Calculated properties

K₃SrF₅ (Cmc2₁, #36); DFT (r2SCAN); enthalpy of formation -3.34 eV/atom
BaFe₂Al₉ (P6/mmm, #191), double counting: fixed, bands: r2scan, kelvin: 600; r²SCAN+DMFT at 600 K with a fixed double counting; percentage of magnetic-ion-derived states at the poorer edge of the DMFT gap Eg, reported as 0 if Eg is zero or set by a wide band 0.00 %
LiBeTiF7 (P213); r²SCAN+U; calculated bandgap 5.04 eV
FeNiAs₂(1 1 1̄) slab (P2₁/m, #11); DFT (r2SCAN); work function Φ 4.93 eV
Ca₃Nd₃Cu₃AlO₁₂ (P4/nmm, #129); r²SCAN linear response, Monte Carlo; AFM transition temperature T_N from linear-response Jij 293 K
RbAgSnBi₂ (P3m1, #156); DFT (r2SCAN); enthalpy of formation -0.19 eV/atom
AlZrMoS5 (P3); r²SCAN+rVV10; average volume per atom 20.1 Å^3/atom
Li2MgTi3Sb2Te3 (P63mc), double counting: fixed, bands: r2scan, kelvin: 600; r²SCAN+DMFT at 600 K with a fixed double counting, paramagnetic; PM-state E_gap (DMFT) 0.0 eV; largest long-time local moment (z component, paramagnetic DMFT) 0.98 μ_B; highest DMFT-calculated instantaneous local moment along the quantization axis 1.79 μ_B